{"formula": "magnesium germanium nitride", "sg": "R3m, rhombohedral", "xc": "PBEsol", "remark": "doubtful: the gap is so narrow that the bands may be inverted", "hole mass (harmonic mean over directions) [m_e]": 0.289}
{"formula": "Pb3ZrTi2O9", "sg": "P4mm", "case": "-3% biaxial strain in the (001) plane", "xc": "PBEsol", "mean electron effective mass [m_e]": 0.85}
{"formula": "La2WMoN6", "sg": "Pmm2", "case": "+2.4% uniaxial strain along [010]", "xc": "r2SCAN+rVV10", "density of states within about 0.2 eV of the Fermi level [states/eV per atom]": 0.086, "energy relative to the unstrained cell [meV/atom]": 4.968, "uniaxial stress, positive in tension [GPa]": 5.329}
{"formula": "ordered Sn0.5Ge0.5Se0.25S0.25Te0.5", "sg": "Pm, monoclinic", "case": "+3% biaxial strain parallel to (001), zero out-of-plane strain", "xc": "r2SCAN+rVV10", "theoretical smallest direct gap [eV]": 0.669}
{"formula": "cobalt zirconium phosphide (CoZrP2)", "sg": "P4/nmm, tetragonal", "xc": "r2SCAN", "elastic constant C33 [GPa]": 285.0, "elastic constant C44 [GPa]": 77.33, "Poisson's ratio (Hill average)": 0.274, "longitudinal speed of sound in a polycrystal [km/s]": 6.846, "transverse speed of sound in a polycrystal [km/s]": 3.820, "elastic Debye temperature [K]": 522.1}
{"formula": "Li2MgPb intermetallic", "sg": "P6_3/mmc, hexagonal", "case": "(10-10)-plane biaxial strain: +1.2%", "xc": "PBEsol", "lattice constant c [Å]": 8.746, "density [g/cm³]": 4.518, "mean distance to the nearest neighbour [Å]": 2.853, "shortest distance from Pb to its first shell of neighbours [Å]": 2.809, "longest distance from Pb to its first shell of neighbours [Å]": 3.201, "strain normal to the (10-10) plane [%]": -0.379}
{"formula": "molybdenum chromium nitride (Mo3CrN4)", "sg": "C2/m, monoclinic", "case": "at p = 15 GPa", "xc": "PBEsol", "density of states within about 0.4 eV of the Fermi level [states/eV per atom]": 0.521, "largest spin moment on one atom [μB]": 0.731}
{"formula": "Pb2Zn3S4Se", "sg": "R3m", "xc": "PBEsol", "theoretical band gap [eV]": 0.37}
{"formula": "MgNi2Zn", "sg": "Fm-3m", "xc": "PBEsol", "density of states within about 0.2 eV of the Fermi level [states/eV per atom]": 0.583, "mean Fermi velocity [10⁵ m/s]": 4.553}
{"formula": "MnNi3 intermetallic", "sg": "Pm-3m, cubic", "case": "(110)-plane biaxial strain: -0.8%", "xc": "MACE-MPA-0 (machine-learned potential)", "energy relative to the unstrained cell [meV/atom]": 1.712, "mean in-plane stress, positive in tension [GPa]": -3.046}
{"formula": "platinum germanide (Pt2Ge)", "sg": "Pnma, orthorhombic", "xc": "PBEsol", "density [g/cm³]": 16.71, "mean distance to the nearest neighbour [Å]": 2.452, "lattice constant a [Å]": 6.709, "lattice constant b [Å]": 3.406, "lattice constant c [Å]": 8.048, "mean distance from the Pt site to its 13 nearest neighbours [Å]": 2.897}
{"formula": "ordered Ga0.6Al0.4Sb0.4As0.6", "sg": "R3m, rhombohedral", "xc": "MACE-MPA-0 (machine-learned potential)", "lowest optical phonon at the zone centre (negative if imaginary) [cm⁻¹]": 37.68}